DFT results

ordered Hf₀.₅Ti₀.₅O₂ in No. 119 by r²SCAN => powder SHG coefficient 8.12 pm/V, maximum SHG coefficient d for parallel pump and harmonic polarizations 11.1 pm/V, Miller coefficient 0.133 pm/V
BaCa₂WN₄ in No. 31 by r²SCAN => powder SHG coefficient 6.99 pm/V, maximum SHG coefficient d for parallel pump and harmonic polarizations 9.10 pm/V, Miller coefficient 0.124 pm/V
Nb2P4O15 in P21 by r²SCAN => powder SHG coefficient 0.48 pm/V, maximum SHG coefficient d for parallel pump and harmonic polarizations 0.70 pm/V, Miller coefficient 0.076 pm/V
CdP2 in I4122 by r²SCAN => powder SHG coefficient 0.00 pm/V, maximum SHG coefficient d for parallel pump and harmonic polarizations 0.00 pm/V
BaSrAg₂Te₂F₂ in No. 99 by r²SCAN => powder SHG coefficient 3.00 pm/V, maximum SHG coefficient d for parallel pump and harmonic polarizations 3.49 pm/V, Miller coefficient 0.029 pm/V
CaMg(AsO4)F in C2/c by r²SCAN => powder SHG coefficient 0.00 pm/V, maximum SHG coefficient d for parallel pump and harmonic polarizations 0.00 pm/V
CuGaI₄ in No. 82 by r²SCAN => powder SHG coefficient 20.6 pm/V, maximum SHG coefficient d for parallel pump and harmonic polarizations 28.1 pm/V, Miller coefficient 0.356 pm/V
RbBi(SCN)₄ in No. 18 by r²SCAN => powder SHG coefficient 4.55 pm/V, maximum SHG coefficient d for parallel pump and harmonic polarizations 6.22 pm/V, Miller coefficient 0.174 pm/V
Au2SnS3 in Cmc21 by r²SCAN => powder SHG coefficient 17.0 pm/V, maximum SHG coefficient d for parallel pump and harmonic polarizations 25.4 pm/V, Miller coefficient 0.096 pm/V
Be₂SnSiP₄ in No. 82 by r²SCAN => powder SHG coefficient 23.6 pm/V, maximum SHG coefficient d for parallel pump and harmonic polarizations 32.3 pm/V, Miller coefficient 0.041 pm/V
AlPS₄ in No. 16 by r²SCAN => powder SHG coefficient 0.62 pm/V, maximum SHG coefficient d for parallel pump and harmonic polarizations 0.84 pm/V, Miller coefficient 0.028 pm/V
wurtzite-stannite Cu₂CdSiSe₄ by r²SCAN => powder SHG coefficient 14.1 pm/V, maximum SHG coefficient d for parallel pump and harmonic polarizations 31.9 pm/V, Miller coefficient 0.039 pm/V